First-principles data

rhombohedral KNi3HgS2 (R-3m, no. 166) by r2SCAN meta-GGA (remark: the magnetic order is undecided) → magnetic moment per atom 0.00 μB per atom
orthorhombic perovskite ScCrO3 by r²SCAN+U → magnetic moment per atom 0.00 μB per atom
BiCdSe2I (C2/m) by r²SCAN+rVV10 → magnetic moment per atom 0.00 μB per atom
tetragonal SbI2 (P4/nbm, no. 125) by r²SCAN+D4 → magnetic moment per atom 0.00 μB per atom
tetragonal Zn4SbPBr2 (I-4, no. 82) by r2SCAN meta-GGA → magnetic moment per atom 0.00 μB per atom
BaCd (Pm-3m) by r²SCAN+rVV10 → magnetic moment per atom 0.00 μB per atom
cubic Ra2AuBi (Fm-3m, no. 225) by r²SCAN+rVV10 → magnetic moment per atom 0.00 μB per atom
orthorhombic Sr2TlN (Cmcm, no. 63) by rev-vdW-DF2 → magnetic moment per atom 0.00 μB per atom
monoclinic Sr2YSbO6 (P2_1/c, no. 14) by r2SCAN meta-GGA → magnetic moment per atom 0.00 μB per atom
Cd2Pb (Fm-3m) by r2SCAN meta-GGA → magnetic moment per atom 0.00 μB per atom
tetragonal HgZnSe2 (I-42d, no. 122) by r²SCAN+rVV10 → magnetic moment per atom 0.00 μB per atom
hexagonal SrIn2 (P6_3/mmc, no. 194) by r²SCAN+rVV10 → magnetic moment per atom 0.00 μB per atom